Simulation summary

crystal  space group  case  method  remark  result
Se-site OH2 substitutional in a freestanding trigonal-prismatic (2H) WSe2 monolayer  -  -  HSE06  depends on the cell's size; the same atoms are lower as another defect; such values missed their lab check  ε(0/-1) − E_v 2.16 eV; E_c − ε(0/-1) -0.08 eV; CTL (0/-1) w.r.t. vacuum -3.32 eV
amorphous indium gallium oxide with an atomic In:Ga ratio of 1:5  -  O atom (bonded to 3 Ga; 2.23 Å from the defect) at an O vacancy holding one H (charge +1; as H on metal; the missing O was bonded to 1 In and 2 Ga; nearest metals Ga at 1.7 Å, In at 2.1 Å, Ga at 2.3 Å, Ga at 3.2 Å and Ga at 3.4 Å)  HSE06 on r2SCAN geometries  such values missed their lab check; a learned potential made the glass  electric quadrupole coupling constant C_Q of the O-17 nucleus 5.69 MHz
amorphous gallium zinc oxide with an atomic Ga:Zn ratio of 1:5  -  O atom (bonded to 1 Ga and 3 Zn; 3.34 Å from the defect) at interstitial H (charge -1; as H on metal; nearest metals Zn at 1.7 Å, Zn at 1.8 Å, Zn at 2.9 Å, Zn at 3.0 Å and Ga at 3.1 Å)  r²SCAN  not checked against measurements; a learned potential made the glass; usually not the lowest form at this charge; without the cell's charged background, about 0.2 eV higher per unit of positive charge; with the core hole its sign may differ  O 1s XPS binding energy shift (initial-state approximation) referenced to the mean of all O sites in the defect-free film 0.59 eV; initial-state chemical shift of the O 1s XPS binding energy from the same atom's defect-free value 0.15 eV
AsH3 adsorbed on GaN(0001), with NH2 on three in four of the top Ga atoms and NH3 on the rest  -  coverage 0.95 per nm², intact  ωB97M-V//r2SCAN+rVV10  not checked against measurements; the slab has an unscreened polarization field  electronic adsorption energy ΔE_ads, exothermic negative -0.24 eV
palladium monosilicide  Pnma, No. 62  one excess Si atom, occupying a Pd site after displacing its Pd atom  RPBE + dilute-defect thermodynamics  not checked against measurements  effective E_f of the defect in stoichiometric material at low T 2.22 eV
diamond-cubic Ge  Fd-3m  S on Ge's site next to interstitial O, in its lowest form at each charge  HSE06  -  Fermi level above E_V at which the stable charge state changes between +2 and +1, for a hydrostatic volume change of -1.5% 0.236 eV; Fermi level above E_V at which the stable charge state changes between +2 and +1, for a hydrostatic volume change of +1.5% 0.214 eV; ε(+2/+1) − E_VBM at -2% (001) biaxial strain, lowest-energy orientation 0.125 eV; (+2/+1) charge transition level above the VBM at -1% strain under uniaxial stress along [110], most favorable defect orientation 0.130 eV; (+2/+1) charge transition level above the VBM at +1% strain under uniaxial stress along [110], most favorable defect orientation 0.130 eV
gaseous V(NtBu)Br3  -  name: tribromo(tert-butylimido)vanadium  B2GP-PLYP-D3(BJ)//ωB97X-D3(BJ)  not checked against measurements; the double hybrid and the other functionals disagree; spin-contaminated  vertical ionization potential 11.04 eV; adiabatic electron affinity (AEA) 1.51 eV; vertical electron detachment energy of the anion 1.81 eV
zb-ZnO:Na,Y with Na on 8.33% and Y on 8.33% of cation sites  -  0 GPa, Zn40Na4Y4O48 quasirandom supercell, single configuration  r2SCAN+rVV10  the same calculation in HSE06 missed its lab check  theoretical electronic band gap (counting any defect levels) 1.36 eV
amorphous gallium zinc oxide with an atomic Ga:Zn ratio of 1:2  -  O atom (bonded to 2 Ga and 1 Zn; to 2 Ga and 2 Zn without the defect; 2.93 Å from the defect) at interstitial H (charge -1; as H on metal; nearest metals Zn at 1.6 Å, Zn at 1.7 Å, Ga at 2.7 Å, Zn at 3.0 Å and Ga at 3.5 Å)  r²SCAN  such values missed their lab check; a learned potential made the glass; usually not the lowest form at this charge; includes a lasting rearrangement of the glass  electric quadrupole coupling constant C_Q of the O-17 nucleus 3.76 MHz; η_Q 0.84
trimolybdenum silicide  Pm-3n, No. 223  Mn dissolved, chemical-potential range limited by precipitation of the pure elements or by vacancies forming spontaneously, without other compounds as competing phases  r²SCAN  not checked against measurements  Mo-rich equilibrium activation enthalpy of interstitial diffusion, with its most stable site as the zero of energy 6.38 eV; Si-rich equilibrium activation enthalpy of interstitial diffusion, with its most stable site as the zero of energy 6.31 eV
In2O3(111) (bixbyite, hydroxylated, 3.4 bridging OH/nm²)  -  band of the antisymmetric Hf-Cl stretch of Cl bonded to Hf (mixed with the antisymmetric In-O stretch of OH bonded to three In; the lower in wavenumber of 2 such; one mode per cell) at the reacting site after the step O-H* + HfCl4 → O-HfCl3* + HCl, in-plane cell area of 1.8 nm²  r2SCAN+rVV10  not checked against measurements; the product may have lower forms; less sure, as it couples to atoms that were held  integrated IR absorption intensity per cell, polarised along the surface normal 1.2 km/mol
SiMe3(NMe2) adsorbed on α-quartz SiO2(10-10) with 7.6 vicinal silanols per nm²  -  associative (non-dissociative) adsorption at 0.76 nm⁻²  HSE06-D3//r2SCAN+rVV10  the same calculation in r2SCAN+rVV10 missed its lab check; at best metastable, as a reacted form is lower in r2SCAN+rVV10  electronic adsorption energy ΔE_ads, exothermic negative -0.93 eV
gas-phase dissociative electron attachment e⁻ + PMe2(SiMe3) → PMe(SiMe3)⁻ + CH3  -  -  CCSD(T)//ωB97X-D3(BJ)  not checked against measurements  E_th (thermochemical, 0 K) 1.62 eV
β-Si3N4(0001) with 6.0 NH2 and 6.0 NH per nm²  -  etch step (*N)2(*NH)Si(OH) + H2O(g) + NH3(g) → (*N)2Si(OH)2···*NH2 + NH3(g) (H2O adding across the Si-N back bond (to *NH), with NH3 as the proton's relay), 1.50 nm² cell  rev-vdW-DF2//r2SCAN+rVV10  not checked against measurements; a better way to the gas may need less  desorption energy of the gas-phase product 0.42 eV
fluorinated wurtzite ZnO(10-10) with 11.9 F per nm²  -  surface O atom (bonded to 3 Zn; 2.7 Å below the adsorbate-free surface's top heavy atom) beside reacted GaMe3 (split into C2H6Ga (on F and O) and CH3 (on Zn)), 0.75 nm⁻² coverage  PBEsol ΔSCF on r2SCAN+rVV10 geometries  its lab check passed, but had no case like this; the surface is metastable, as it has a lower form; other products may be lower  O 1s binding energy (referenced to the vacuum level of the adsorbate-free surface, calibrated to one measured line) 536.23 eV; XPS chemical shift of O 1s from the substrate component -0.96 eV
the reaction CH3CH2I* → CH3CHI* + H* on Ru(0001) precovered with 0.6 cymene per nm²  -  1.59 nm² cell, cymene: p-cymene  optB88-vdW//rev-vdW-DF2  the same calculation in rev-vdW-DF2 missed its lab check on clean surfaces' barriers; any barrier to entering the layer is left out; only an estimate, as no saddle converged; further bonds break past the saddle; the top lies below the separated reactants or products  transition-state energy relative to the gas-phase reactant -0.83 eV
hydroxylated monoclinic HfO2(001), with 7.6 bridging OH per nm²  -  band of the antisymmetric Hf-O stretch of OH bonded to two Hf (mixed with the symmetric Hf-O stretch of OH bonded to two Hf; 2 modes per cell) at the reacting site before the step O-H* + HfCl4 → O-HfCl3* + HCl, 1.1 nm² cell  r2SCAN+rVV10  less sure, as it couples to atoms that were held  proportion of the band due to the named motion 48 %
wurtzite-type Zn0.67Mg0.33O with calcium substituted on 8.33% of the cation sites  -  zero stress, single Zn28Mg16Ca4O48 SQS, lowest-energy unconstrained switching path found, 48 f.u. reversed  HSE06 on r2SCAN+rVV10 geometries  not checked against measurements; its saddle is one of uniform reversal  transition-state energy for polarization switching, relative to the initial polar state 56.6 meV per formula unit
clean RuAl(110) surface after uptake of 12.0 O atoms/nm²  -  reaction 1/2 O2(g) → O(surface), surface area of 1.00 nm² per cell  rev-vdW-DF2//r2SCAN+rVV10  r2SCAN+rVV10 missed its lab check; a rebuilt layer, which a real surface needn't reach; r2SCAN+rVV10's magnetism here may be an artefact  mean ΔE_rxn from 8.0 nm⁻² up to this coverage -3.83 eV
amorphous indium zinc oxide with an atomic In:Zn ratio of 1:1  -  O atom (bonded to 4 In; 2.85 Å from the defect) at an O vacancy (charge 0; the missing O was bonded to 3 In and 1 Zn; nearest metals Zn at 1.6 Å, In at 2.0 Å, In at 2.0 Å, In at 2.9 Å and In at 3.1 Å)  r²SCAN  not checked against measurements; a learned potential made the glass; with the core hole its sign may differ  O 1s XPS binding energy shift (initial-state approximation) referenced to the mean of all O sites in the defect-free film 0.55 eV; initial-state chemical shift of the O 1s XPS binding energy from the same atom's defect-free value 0.17 eV
monoanion [Ca(C4H4O6)(OH)(H2O)4]⁻ in water solution  -  distorted octahedral, singlet, ligand bound by 1 carboxyl O, protonated at alcohol O ×2; ligand, in any protonation state: L-tartrate  B3LYP-D4/C-PCM with no outer waters  -  calcium–carboxyl oxygen bond length 2.361 Å; bond distance between calcium and the hydroxyl oxygen 2.169 Å; shortest bond distance between calcium and an aqua ligand 2.411 Å; longest Ca–OH2 bond length 2.452 Å
ZrO2  P42/nmc  tetragonal structure, in tension along [100], other stresses relaxed  r²SCAN  past the first instability in r2SCAN  true tensile stress at 2.5% strain 5.59 GPa; true tensile stress at 5% strain 10.4 GPa; true tensile stress at 7.5% strain 14.5 GPa; true tensile stress at 10% strain 17.9 GPa; true tensile stress at 12.5% strain 20.1 GPa; true tensile stress at 15% strain 21.3 GPa
solid Re(C5H4NO)(CO)4 (C5H4NO has SMILES [O-]C=C1C=CC=N1)  -  P21/c phase, molecular solid, 4 formula units in each primitive cell  r2SCAN+rVV10//rev-vdW-DF2  the same calculation in rev-vdW-DF2 missed its lab check on differences between like compounds; melting and decomposition are ignored; a free molecule wasn't fully relaxed  base-10 logarithm of the vapor pressure in Pa at 0 °C -2.0; base-10 logarithm of the vapor pressure in Pa at 25 °C -0.5; base-10 logarithm of the vapor pressure in Pa at 50 °C 0.8; base-10 logarithm of the vapor pressure in Pa at 100 °C 2.9; equilibrium sublimation temperature at p = 1 Torr 353 K
conversion of adsorbed CH3CH and adsorbed oxygen into adsorbed CH3C and adsorbed OH on Pt(111)  -  -  RPBE//rev-vdW-DF2  not checked against measurements  Δ_rE for separately adsorbed species -0.88 eV
Mo((CH3)3CN)2Cl2 adsorbed on Mo(110) precovered with 11.4 H per nm²  -  in-plane cell area 1.75 nm²  r2SCAN+rVV10//rev-vdW-DF2  the same calculation in rev-vdW-DF2 missed its lab check on clean surfaces; an adsorbed state may be short-lived; it may split as it lands  adsorption energy relative to that on the clean surface (positive = destabilized) 1.31 eV
amorphous indium gallium oxide with an atomic In:Ga ratio of 1:2  -  O atom (bonded to 1 In and 2 Ga; 3.24 Å from the defect) at an O vacancy (charge 0; the missing O was bonded to 1 In and 2 Ga; nearest metals Ga at 1.5 Å, In at 1.9 Å, Ga at 2.4 Å, In at 3.2 Å and Ga at 3.6 Å)  LAK on r2SCAN geometries  such values missed their lab check; a learned potential made the glass  electric quadrupole coupling constant C_Q of the O-17 nucleus 4.72 MHz
a single C adatom on bare InP(110)  -  -  r2SCAN+rVV10  a lower site may have been missed  nearest-neighbor P distance at the saddle point of the minimum-barrier hop 1.69 Å; elevation above the unadsorbed surface's outermost atom at the activated state of the easiest hop -0.29 Å; Bader charge at the transition state of the lowest-barrier hop -1.17 e; magnitude of the adatom's Hirshfeld magnetic moment (spin only) at the easiest hop's transition state 0.00 μB
GaAlSb2  P-4m2  Ni on Ga's site, an ordered alloy  r2SCAN+rVV10  -  r_min(Ni–Sb), charge state q = 0 2.51 Å; off-center distance of the Ni dopant, charge state 0 0.08 Å; r_min(Ni–Sb), charge state q = -1 2.49 Å; off-center distance of the Ni dopant, charge state -1 0.10 Å; r_min(Ni–Sb), charge state q = -2 2.47 Å; off-center distance of the Ni dopant, charge state -2 0.05 Å
C  Fd-3m  Nb on C's site, charge -1, spin 1, about Td symmetry, nucleus: C with 4 C at 1.54 to 1.56 Å, 2.96 Å from the atom with the most spin, mean of 12 alike  HSE06  -  isotropic ¹³C hyperfine coupling constant 1.35 MHz; ¹³C anisotropic hyperfine parameter b (A∥ = a + 2b) 0.59 MHz; Voronoi atomic spin population ρ 0.007 electrons; p-projected spin magnetization within the atom's PAW sphere -0.001 electrons
gaseous SeCl3  -  name: selenium trichloride  binary-encounter-Bethe (BEB) theory on G0W0 levels//ωB97X-D3(BJ)  this method missed its lab check  peak electron-impact TICS 14.6 Å²
Al3GaP4  P-43m, No. 215  boron substitutional on phosphorus (B_P), ordered alloy  r²SCAN  -  QTAIM charge of the B atom with the defect in the +1 charge state -1.44 e; QTAIM charge of the B atom with the defect in the 0 charge state -1.77 e; QTAIM charge of the B atom with the defect in the -2 charge state -2.45 e
niobium  Im-3m, No. 229  vacancy complexed with an interstitial carbon atom (V_Nb–C_i)  RPBE + defect scattering theory  -  dilute-limit defect resistivity per at.% 8.06 μΩ cm per at.%